Q: What does r2SCAN give for the Ba₆Ga₅N (101̄4) surface (space group R3̄c) (remark: on (10−14), with the saddle 0.01 eV below the gas)?
A: The Ea(NH₃(g) dissociative adsorption, r2SCAN) is 0.00 eV.

Q: What does r2SCAN give for the antiperovskite Ca₃SnO (110) surface (space group Pm3̄m) (remark: on (110), with the saddle 0.36 eV below the gas)?
A: The Ea(NH₃(g) dissociative adsorption, r2SCAN) is 0.00 eV.

Q: What does r2SCAN give for the Y₅NiS₄ (101) surface (space group C2/m) (remark: on (101), with the saddle 0.24 eV below the gas)?
A: The Ea(NH₃(g) dissociative adsorption, r2SCAN) is 0.00 eV.

Task: estimate the r2SCAN result for the CaNiIn₄ (010) surface (space group Cmcm) (remark: on (010), N next to Ca, H to Ca and In).
Answer: Ea(NH₃(g) dissociative adsorption, r2SCAN) 0.60 eV, dissociation barrier of adsorbed NH₃ (r2SCAN) 1.47 eV and r2SCAN TS energy for NH₃ dissociation relative to the gas-phase molecule and clean surface 0.595 eV

Q: What does r2SCAN give for the CoCu₃Ga₆ (0001) surface (space group P3m1) (remark: on the first side of (0001), next to Ga)?
A: The Ea(NH₃(g) dissociative adsorption, r2SCAN) is 0.17 eV, the dissociation barrier of adsorbed NH₃ (r2SCAN) is 1.16 eV, the r2SCAN TS energy for NH₃ dissociation relative to the gas-phase molecule and clean surface is 0.171 eV and the r2SCAN dissociative adsorption energy of NH₃ (adjacent fragments) is -0.63 eV.

Task: estimate the r2SCAN result for the CaNiGa₂ (010) surface (space group Cmcm) (remark: on (010), N next to Ca, H to Ca and Ga).
Answer: Ea(NH₃(g) dissociative adsorption, r2SCAN) 0.09 eV, dissociation barrier of adsorbed NH₃ (r2SCAN) 0.91 eV, r2SCAN TS energy for NH₃ dissociation relative to the gas-phase molecule and clean surface 0.089 eV and r2SCAN dissociative adsorption energy of NH₃ (adjacent fragments) -1.17 eV

Task: estimate the r2SCAN result for the Zr₂ZnIn₃ (131) surface (space group Cmmm) (remark: on (131), with the saddle 0.11 eV below the gas).
Answer: Ea(NH₃(g) dissociative adsorption, r2SCAN) 0.00 eV

Q: What does r2SCAN give for the Hf₄BN₂ (311̄) surface (space group C2/m) (remark: on (31−1), with the saddle 0.40 eV below the gas)?
A: The Ea(NH₃(g) dissociative adsorption, r2SCAN) is 0.00 eV.

Q: What does r2SCAN give for the (210) surface of HfCuSi (space group Pnma) (remark: on (210), with the saddle 0.31 eV below the gas)?
A: The Ea(NH₃(g) dissociative adsorption, r2SCAN) is 0.00 eV.

Q: What does r2SCAN give for the Tb₅Zn₄Tl (110) surface (space group P4/mmm) (remark: on (110), with the saddle 0.13 eV below the gas)?
A: The Ea(NH₃(g) dissociative adsorption, r2SCAN) is 0.00 eV.

Task: estimate the r2SCAN result for the (31-2) surface of TiNb4C4 (space group C2/m) (remark: on (31−2), next to Nb).
Answer: Ea(NH₃(g) dissociative adsorption, r2SCAN) 0.08 eV, dissociation barrier of adsorbed NH₃ (r2SCAN) 1.04 eV, r2SCAN TS energy for NH₃ dissociation relative to the gas-phase molecule and clean surface 0.083 eV and r2SCAN dissociative adsorption energy of NH₃ (adjacent fragments) -1.66 eV

Task: estimate the r2SCAN result for the ZnInGeAs₃ (130) surface (space group C222₁) (remark: on (130), with the saddle 0.24 eV below the gas).
Answer: Ea(NH₃(g) dissociative adsorption, r2SCAN) 0.00 eV

Task: estimate the r2SCAN result for the DyGa (010) surface (space group Cmcm) (remark: on (010), with the saddle 0.13 eV below the gas).
Answer: Ea(NH₃(g) dissociative adsorption, r2SCAN) 0.00 eV

Q: What does r2SCAN give for the (101) surface of ErCoSi (space group Pnma) (remark: on (101), with the saddle 0.51 eV below the gas)?
A: The Ea(NH₃(g) dissociative adsorption, r2SCAN) is 0.00 eV.

Q: What does r2SCAN give for the Ba₂Nb₅O₉ (001) surface (space group P4/mmm) (remark: on the BaO side of (001), with the saddle 0.14 eV below the gas)?
A: The Ea(NH₃(g) dissociative adsorption, r2SCAN) is 0.00 eV.

Task: estimate the r2SCAN result for the Sc₃FeGe₃ (201̄) surface (space group C2/m) (remark: on (20−1), with the saddle 0.03 eV below the gas).
Answer: Ea(NH₃(g) dissociative adsorption, r2SCAN) 0.00 eV

Task: estimate the r2SCAN result for the Nb₂MoB₂ (201) surface (space group P4/mbm) (remark: on (201), with the saddle 0.43 eV below the gas).
Answer: Ea(NH₃(g) dissociative adsorption, r2SCAN) 0.00 eV

Task: estimate the r2SCAN result for the Ca₉Sn₃O₂ (011̄2) surface (space group P3̄m1) (remark: on (01−12), with the saddle 0.39 eV below the gas).
Answer: Ea(NH₃(g) dissociative adsorption, r2SCAN) 0.00 eV

Task: estimate the r2SCAN result for the (0001) surface of CrNb3S6 (space group P6322) (remark: on (0001), with the saddle 0.11 eV below the gas).
Answer: Ea(NH₃(g) dissociative adsorption, r2SCAN) 0.00 eV

Task: estimate the r2SCAN result for the (10-10) surface of Y2InS (space group P63/mmc) (remark: on (10−10), with the saddle 0.09 eV below the gas).
Answer: Ea(NH₃(g) dissociative adsorption, r2SCAN) 0.00 eV

Task: estimate the r2SCAN result for the La₂Au₃In₅ (100) surface (space group Cmc2₁) (remark: on (100), N next to La, H to In and La).
Answer: Ea(NH₃(g) dissociative adsorption, r2SCAN) 0.02 eV, dissociation barrier of adsorbed NH₃ (r2SCAN) 1.06 eV, r2SCAN TS energy for NH₃ dissociation relative to the gas-phase molecule and clean surface 0.015 eV and r2SCAN dissociative adsorption energy of NH₃ (adjacent fragments) -1.18 eV

Task: estimate the r2SCAN result for the Ta₃Al (110) surface (space group Cmcm) (remark: on (110), with the saddle 0.53 eV below the gas).
Answer: Ea(NH₃(g) dissociative adsorption, r2SCAN) 0.00 eV